Q: What does LC-ωPBE-D3(BJ)/SMD//B3LYP-D4 give for acetic-acid-assisted hydrolysis of the Si-O bond in Si(OSiH₃)₂F-OSiH₃, a cluster model of SiO₂, in aqueous solution (3 further explicit waters, etchant at 1 mol/L, associative path) (remark: this method missed its lab check; the change with temperature is unreliable)?
A: The log10 of the per-bond transition state theory rate in s⁻¹ at 80 °C in 1 M etchant is 2.4.